{"compound": "cubic NiThO3", "space_group": "Pm-3m, no. 221", "method": "r2SCAN+U+rVV10", "density [g/cm³]": 10.02, "energy above competing phases [meV/atom]": 415}